Calculated properties

clean (100) surface of TiN, surface Ti atom (bonded to 5 N, and to F of the adsorbate; 0.1 Å below the adsorbate-free surface's top heavy atom; one of 2 alike) beside intact adsorbed CH2F2, coverage 0.86 per nm²
functional: RPBE ΔSCF on r²SCAN+rVV10 geometries
remark: its lab check passed, but had no case like this
Ti 2p3/2 binding energy shift relative to the substrate peak: 0.06 eV

TiO2(001) (anatase, hydroxylated, terminal OH at 4.7 nm⁻²), surface Ti atom (bonded to 5 O, and to N of the adsorbate; 1.6 Å below the adsorbate-free surface's top heavy atom) beside intact adsorbed benzotriazole, coverage 0.78 per nm²
functional: r²SCAN ΔSCF on r²SCAN+rVV10 geometries
remark: its lab check passed, but had no case like this; the real surface's full reconstruction is left out; less sure for a transition metal in a compound
Ti 2p3/2 binding energy shift relative to the substrate peak: -0.03 eV
initial-state term of ΔE_B(Ti 2p3/2) relative to the substrate line: -0.14 eV
Ti 2p3/2 final-state shift vs. the substrate line: 0.11 eV